DFT results

According to PET-OMat-S (machine-learned potential), RuPtNi₄Si₆ [I-42m, tetragonal] has a formation energy from the elements of -0.28 eV per atom.

At the PBE level, Cs₂FI [R-3m, rhombohedral] shows a formation energy from the elements of -2.08 eV per atom.